First-principles data

crystal, symmetry, method, result, expt.
cubic Li3Ag4In intermetallic, Im-3m, r²SCAN, volume 16.9 Å3/atom, -
monoclinic lanthanum scandium oxide La3ScO6, P21/c, HSE06, volume 15.2 Å3/atom, -
Cs3VTe2S2, Fmm2, r2SCAN+rVV10, magnetic moment per atom 0.00 μB/atom, -
tetragonal rubidium calcium chloride Rb3Ca2Cl7, I4/mmm, r2SCAN+rVV10, ΔHf -2.57 eV/atom, -
monoclinic lithium mercury bromide Li2HgBr4, Pc, GGA-PBEsol, maximum longitudinal piezoelectric stress coefficient 0.31 C/m2; highest longitudinal piezoelectric charge constant 22.2 pC/N; largest g33 over all crystal orientations 305.8 mV m/N; largest shear component of the piezoelectric tensor dij 36.9 pC/N; hydrostatic charge constant (dh) 1.1 pC/N; largest squared coupling factor of the longitudinal thickness mode 6.7 %, -
tetragonal TiRh, -, r²SCAN, net transport spin polarization along the majority-spin direction 0.0 %; smallest principal plasma frequency 4.74 eV; maximum plasma frequency over all directions 6.26 eV; electron mean free path–resistivity product λρ_0 7.5 10⁻¹⁶ Ω m²; best-axis ρλ product 5.9 10⁻¹⁶ Ω m²; ρλ along the worst axis 8.6 10⁻¹⁶ Ω m², -
rhombohedral Sn2TeCl2, R-3m, r2SCAN+rVV10, electron effective mass m* 0.28 m_e, -
Na2MgSi5O12 clinopyroxene, -, r²SCAN, theoretical E_gap 5.92 eV, -
tetragonal ordered Na0.5Li0.5MgAs, P4/nmm, r²SCAN, electronic contribution to the dielectric constant from r2SCAN 6.62, -
trigonal lithium copper germanide Li5Cu2Ge2, P-3m1, "r2SCAN+rVV10, from the optical spectrum", conduction-electron plasma energy 4.36 eV, -
hexagonal iron nickel arsenide FeNiAs, P-62m, r²SCAN, vF (rms) 2.52 10⁵ m/s, -
hexagonal barium indium antimonide BaIn2Sb2, P63/mmc, r2SCAN+rVV10, volume 35.3 Å3/atom, -
hexagonal titanium indium boride Ti2InB2, P-6m2, r²SCAN, volume 13.0 Å3/atom, -
cubic Mg3Rh5 intermetallic, Im-3m, r²SCAN, crystallographic density Dx 8.43 g/cm3; formation energy ΔEcp relative to the most competing phases 61 meV/atom; cohesion energy 4.35 eV/atom; density of states at the Fermi energy 0.86 per eV per atom, -
cubic magnesium antimonide Mg3Sb, Pm-3m, r²SCAN, magnetic moment per atom 0.00 μB/atom, -
tetragonal Au2BeSn intermetallic, P4/mmm, r²SCAN, volume 17.6 Å3/atom, -
Th4C3P, Pm-3m, GGA-PBEsol, ΔHf -0.45 eV/atom, -
Rb2Hg3Se4, Cm, G0W0 from r2SCAN (with r2SCAN's spin-orbit coupling added), "theoretical minimum direct band gap (G0W0+SOC) 1.68 eV; theoretical direct QP gap minus fundamental QP gap (G_0W_0, SOC included) 0.08 eV", -
Sr3NbAs3O, Pnma, r2SCAN+rVV10, crystallographic density Dx 4.48 g/cm3; formation energy ΔEcp relative to the most competing phases -47 meV/atom; cohesion energy 4.76 eV/atom, -
TlPbTe2Cl2, P4mm, r2SCAN+rVV10, volume 29.8 Å3/atom, -
RbKPdTe2, Cmc21, GGA-PBE, volume 37.4 Å3/atom, -
monoclinic magnesium tungsten oxide MgWO4, C2/m, "an optimally tuned hybrid (PBE-based, with a spin-orbit correction)", theoretical Eg^dir − Eg (optimally tuned hybrid) 0.22 eV, -
monoclinic cesium copper iodide CsCuI4, Cm, r2SCAN+rVV10, crystallographic density Dx 4.62 g/cm3; formation energy ΔEcp relative to the most competing phases 144 meV/atom; cohesion energy 2.36 eV/atom; density of states at the Fermi energy 0.20 per eV per atom, -
rutile SnO2, P42/mnm, r²SCAN, ΔHf -1.87 eV/atom, "formation enthalpy = -580.7 kJ/mol (tetragonal, 298 K)"